Simulation summary

Formula  Space group  Case  Functional  Remark  Result
cleavage of hydrogen from surface-bound C2H6, with C2H5 and H both staying adsorbed, on Ni2Al3(10-11) terminated by aluminum  -  -  RPBE//rev-vdW-DF2  -  activation energy from the adsorbed reactant 1.25 eV; TS energy vs. gas-phase reactant 1.34 eV
amorphous Ga-Zn oxide (Ga:Zn = 1:2)  -  O atom (neighbours Zn at 1.93 Å (which has 4 O), Zn at 1.94 Å (4 O), Zn at 1.96 Å (4 O), Zn at 2.05 Å (5 O); 2.56 Å from the defect) at an O vacancy (charge 0; the missing O was bonded to 1 Ga and 3 Zn; nearest metals Ga at 1.4 Å, Zn at 1.6 Å, Zn at 2.2 Å, Zn at 2.3 Å and Zn at 3.2 Å)  LAK ΔSCF on r2SCAN geometries  not checked against measurements; a learned potential made the glass  O 1s core-level binding energy shift relative to the O average in the defect-free film -0.36 eV
SiH3Cl on TaSi2(10-12) with Si termination and an Cl precoverage of 9.2 per nm²  -  periodic surface cell of 1.53 square nanometres  rev-vdW-DF2  this method missed its lab check on clean surfaces; the surface itself rearranges; the layer rearranges into a lower form than its reference; it may split as it lands; may include a further rebuilding of the surface; the layer is metastable; it binds differently on the clean surface  change in adsorption energy relative to the clean surface (positive = weaker binding) 0.70 eV
amorphous Ga-Zn oxide (Ga:Zn = 1:1)  -  O atom (bonded to 1 Ga and 3 Zn at 1.87 to 2.11 Å), defect-free, quenched sample 7  r²SCAN  such values missed their lab check; a learned potential made the glass  ¹⁷O quadrupolar coupling constant C_Q 2.34 MHz; quadrupole asymmetry parameter η 0.38
amorphous InGaZnO_x (In/Ga/Zn molar ratio 3/2/1)  -  In atom (with a share of the trapped electrons; neighbours O at 2.11, 2.22 and 2.25 Å; nearest metal In at 2.92 Å; 2.64 Å from the defect) at interstitial H (charge -1; as a hydroxyl; nearest metals Ga at 2.3 Å, Ga at 2.5 Å, In at 2.6 Å, In at 3.1 Å and In at 3.2 Å)  r²SCAN  not checked against measurements; a learned potential made the glass; metals trap two of the electrons, and in HSE06 such forms are almost never as stable as charge +1; includes a lasting rearrangement of the glass; without the cell's charged background, about 0.2 eV higher per unit of positive charge; with the core hole its sign may differ  In 1s BE shift (initial state only) vs. mean In BE of the defect-free film 0.35 eV; defect-induced initial-state shift in the In 1s binding energy of the same atom -0.08 eV
interstitial O atom just below the stepped (10-15) surface of ruthenium  -  O coverage 14.8 atoms/nm² (15 per cell), most weakly bound atom at its most stable site 2.15–4.3 Å below the surface, the rest staying adsorbed  rev-vdW-DF2  -  maximum host-atom displacement induced by all O atoms in the cell 0.48 Å; substrate deformation energy per supercell caused by all its O atoms 3.65 eV
reaction of Hf(CH3O)Cl3 with CH3OH to form Hf(CH3O)2Cl2 and HCl in the gas phase  -  -  ωB97M-V//ωB97X-D3(BJ)  this method missed its lab check on activation energies; the saddle lies below the separated products  Δ‡H at 298 K (singlet PES, referenced to separated reactants) 4.0 kJ/mol
C  Fd-3m  B on C's site next to Mg on C's site, charge 0, spin 1/2, about Cs symmetry, nucleus: C with 3 C at 1.48 to 1.50 Å and 1 Mg at 1.87 Å, 2.92 Å from the atom with the most spin, mean of 2 alike  HSE  -  ¹³C Fermi contact term a 20.3 MHz; anisotropic ¹³C HFC A_aniso (A∥ = A_iso + 2A_aniso) 10.9 MHz; spin-up minus spin-down electron count in the atom's Voronoi cell 0.087 electrons; atomic s spin population ρs (PAW sphere) 0.004 electrons; p-orbital spin population in the atom's PAW sphere 0.057 electrons
boron phosphide  F-43m  brittle cleavage parallel to the (100) crystallographic plane, cleaved between atomic layers 1.13 Å apart, one surface P-terminated and the other B-terminated  r²SCAN  -  rigid decohesion energy at an opening of 0.15 Å 0.243 J/m^2; rigid decohesion energy at an opening of 0.3 Å 0.885 J/m^2; rigid decohesion energy at an opening of 0.45 Å 1.800 J/m^2; rigid decohesion energy at an opening of 0.6 Å 2.867 J/m^2; rigid decohesion energy at an opening of 0.8 Å 4.170 J/m^2; rigid decohesion energy at an opening of 1.05 Å 5.443 J/m^2
gas-phase dissociative electron attachment e⁻ + BMe2(tBu) → BMe(tBu) + CH3⁻  -  -  CCSD(T)//ωB97X-D3(BJ)  not checked against measurements  thermochemical threshold at 0 K 4.33 eV
alpha-alumina  R-3c  Tc-for-Al substitution, charge +1, spin 3/2, about C3 symmetry, nucleus: O with 3 Al at 1.86 to 2.01 Å and 1 Tc at 1.96 Å, 1.96 Å from the atom with the most spin, mean of 3 alike  r2SCAN on HSE06 geometries  the sign means little, as η is near 1  ¹⁷O CQ 2.54 MHz
Ti2AlN  P63/mmc  F migration by the interstitial mechanism, at the highest saddle for diffusion within the (001) plane, F next to 3 Al and 1 Ti  r²SCAN  -  Bader charge on F -1.05 e; Bader atomic volume of fluorine 10.2 Å³
GaF3(01-12) with one added GaF3 unit  -  ligand transfer F* + Hacac → acac* + HF, which hands acac to the added Ga atom (originally bonded to 6 F), 2.01 nm² cell  transition-state theory on HSE06-D3(BJ)//r2SCAN+rVV10  r2SCAN+rVV10 missed its lab check on barriers; a bond has opened before the start, over an unknown barrier; a higher saddle may lie on the way; the barrier may be largely the molecule's release from another site  lg(k/s⁻¹) at 150 °C, reactant already adsorbed -2.2; lg(k/s⁻¹) at 250 °C, reactant already adsorbed 0.7; lg(k/s⁻¹) at 350 °C, reactant already adsorbed 2.6
amorphous In-Ga oxide (In:Ga = 1:1)  -  In atom (bonded to 6 O at 2.05 to 2.29 Å), defect-free, quenched sample 8  HSE06 on r2SCAN geometries  such values missed their lab check, which had only other elements; a learned potential made the glass  C_Q (e²qQ/h) of ¹¹⁵In 252 MHz
aqueous oxidation of the Si-H bond of SiH(CH3)2-H (a cluster model of hydrogen-rich SiC or SiCO) by H2O2  -  microsolvated by 3 additional waters, 1 mol/L etchant, concerted oxidation  r2SCAN-D4/SMD//B3LYP-D4  this method missed its lab check; another saddle is lower in this method  Gibbs free energy barrier at 25 °C (largest rise from the reactants or any preceding minimum) 113.0 kJ/mol; per-bond log10 TST rate (rate in s⁻¹) for 1 M etchant at T = 25 °C -7.0
Si(111), with one H on each top Si atom  -  etch step H(g) → H (on the site's neighbour Si), with none of the surface's bonds parted (the first reaction of H• near the Ge-Si back bond of (*Si)GeH2(OH)), 1.15 nm² cell  r2SCAN+rVV10  -  dipole change Δμ per cell along the outward surface normal (adsorbed-product state minus starting surface) 0.06 e Å